DFT results

GaAl3As4 (P-43m), self-trapped hole / r2SCAN meta-GGA (remark: no self-trapped carrier was found) / trapping energy: 0.00 eV